DFT results

## Ga<sub>4</sub>PdLa<sub>5</sub> [P4/mmm, No. 123]
r2SCAN results
reflectance (450 nm): 62 %
reflectance (550 nm): 59 %
reflectance (633 nm): 60 %
reflectance (650 nm): 61 %

## BaAu4Si [Cmcm]
r2SCAN results
mean Bader charge (Ba): 1.39 e
mean Bader charge (Au): -0.52 e
mean Bader charge (Si): 0.69 e

## Ti<sub>2</sub>MnF<sub>9</sub> [C2/m, No. 12]
HSE06 results
theoretical band gap: 0.00 eV

## Cu<sub>4</sub>Pd<sub>5</sub>Mg [P4/mmm, No. 123]
r2SCAN results
states at the Fermi level: 0.26 per eV per atom